{"formula": "Ti4Zn", "sg": "No. 139", "case": "+2.4% biaxial strain in the (100) plane", "xc": "HSEsol", "average volume per atom [Å³/atom]": 16.8}